First-principles data

Within r2SCAN meta-GGA, Sn on Ti's site in rhombohedral BaTiO3 (space group R3m) is found to have a closest tin–oxygen distance, charge state 0 of 2.05 angstrom and a Δr(Sn) from the lattice site, q = 0 of 0.11 angstrom.
Within HSE06 hybrid DFT, a C-on-Se substitution in ordered Mg0.125Zn0.875Se (space group F-43m) (an ordered alloy, on the 16e site with 3 Zn + 1 Mg neighbours at a mean 2.47 Å) is found to have a closest carbon–zinc distance, charge state -1 of 1.99 angstrom, a Δr(C) from the lattice site, q = -1 of 0.12 angstrom, a closest carbon–zinc distance, charge state -2 of 1.94 angstrom and a Δr(C) from the lattice site, q = -2 of 0.08 angstrom.